rev-vdW-DF2 predicts that CCHCHCCCHO on the (211) surface of rhodium has a shortest bond from adsorbate C to surface Rh of 1.95 Å, a shortest bond from adsorbate O to surface Rh of 2.15 Å, a longest C-C bond length within the adsorbate of 1.45 Å and a C-O bond length within the adsorbate of 1.26 Å.